* Ru in P63/mmc, O-S pair (interstitial O and S on Ru's site), 96-site supercell, 3.34 Å apart, sharing no host neighbours, O beside 4 Ru: PBEsol on rescaled r2SCAN geometries (remark: not checked against measurements; the interaction reaches far, so further shells and periodic images may matter) binding energy of the complex (positive if association is favoured) 0.308 eV
* NiSi in Pnma, C-N pair (C off-centre on a vacant Ni site and N off-centre on a vacant Ni site), MnP type structure, 96-site supercell, 3.17 Å apart, on lattice sites 3.34 Å apart, sharing 1 host neighbour, C beside 4 Si and 1 Ni, N beside 3 Si and 1 Ni: RPBE on rescaled r2SCAN geometries (remark: not checked against measurements; may include binding to the vacancies beside the guests; the interaction reaches far, so further shells and periodic images may matter) binding energy of the complex (positive if association is favoured) -0.171 eV
* Cu in Fm-3m, no. 225, pair of substitutional germanium (replacing copper) and interstitial oxygen atoms, supercell size: 108 sites: RPBE on rescaled r2SCAN geometries (remark: not checked against measurements; may not be converged with the k-mesh) binding energy of the lowest-energy configuration found (positive = attractive) 0.017 eV
* Mo in Im-3m, Al-S pair (Al on Mo's site and S on Mo's site), 108-site supercell, 3.07 Å apart, on lattice sites 3.15 Å apart, sharing 4 host neighbours: r2SCAN (remark: this method missed its lab check on indium's pairs in Cu and Ag; may not be converged with the k-mesh) binding energy of the complex (positive if association is favoured) -0.126 eV
* one Nb atom on free-standing monolayer 1H-WSe2 with a vacancy of one W and three of its Se neighbours (cut from the upper face): rev-vdW-DF2 on r2SCAN+rVV10 geometries (remark: the same calculation in r2SCAN+rVV10 missed its lab check) adsorption energy at the most stable site, relative to the isolated atom (positive = bound) 8.79 eV, energy change from an adatom on the pristine sheet to the most stable site -6.81 eV
* Co in Fm-3m, no. 225, pair of substitutional ruthenium (replacing cobalt) and interstitial oxygen atoms, 108-site cell, pair distance 3.97 Å, 1 common host neighbour, O with 6 Co neighbours, moments parallel: RPBE on rescaled r2SCAN geometries (remark: not checked against measurements) binding energy of the complex (positive if association is favoured) -0.015 eV